{"compound": "Cu2O(100) (native Cu oxide model, 5.6 bridging OH/nm²) vs. a-SiO2 (4.1 OH/nm²)", "system": "initial uptake of HfCl4 after the inhibitor trimethoxy(propyl)silane (100 Pa; a layer with a one-molecule gap in each cell wherever it stays), precursor at 10 Pa", "method": "transition-state theory on rev-vdW-DF2//r²SCAN+rVV10 (no better than guessing on published processes)", "remark": "this method missed its lab check on sticking probabilities; first steps on ideal surfaces, not a film's selectivity; one patch of a glass that a learned potential made; the slab has a lower form; this approach missed its lab check on selectivity", "log10 of the uptake rate on oxidised Cu over that on SiO2 (150 °C)": 0.0, "log10 of the uptake rate on oxidised Cu over that on SiO2 (250 °C)": 0.3, "log10 of the uptake rate on oxidised Cu over that on SiO2 (350 °C)": 0.7}